Calculated properties

C at the Σ7 (321)[-111] symmetric tilt grain boundary in bcc Mo, interstitial, 5.38 solute atoms per nm² | LAK + Landauer transport (remark: the same calculation in r2SCAN missed its lab check on pure metals' clean boundaries; the solute changed the boundary's structure; may not be converged) | solute-induced increase in specific grain boundary resistance: 0.195 fΩ m² | RA product: 0.997 fΩ m² | 1 − T̄ (T̄ = mean electron transmission probability): 53.4 % | G/A (Landauer): 0.5352 ×10¹⁵ S/m²
C at the Σ3 (112)[1-10] symmetric tilt grain boundary in fcc Cu, interstitial, 6.39 solute atoms per nm² | PBEsol + Landauer transport (remark: the same calculation in r2SCAN missed its lab check on pure metals' clean boundaries; the solute changed the boundary's structure; may not be converged) | solute-induced increase in specific grain boundary resistance: 0.459 fΩ m² | RA product: 0.563 fΩ m² | 1 − T̄ (T̄ = mean electron transmission probability): 38.8 % | G/A (Landauer): 0.6901 ×10¹⁵ S/m²
Mn at the symmetric tilt GB in hcp Ru with boundary plane (10-12) and tilt axis [1-210], sitting substitutionally on Ru positions, solute excess counted as 1.46 solute atoms per nm² | r2SCAN + Landauer transport (remark: this method missed its lab check on pure metals' clean boundaries; what a magnetic solute adds depends strongly on the functional; the functionals differ on the solute's moment; may not be converged) | solute-induced increase in specific grain boundary resistance: -0.007 fΩ m² | RA product: 0.537 fΩ m² | 1 − T̄ (T̄ = mean electron transmission probability): 48.3 % | G/A (Landauer): 0.9009 ×10¹⁵ S/m²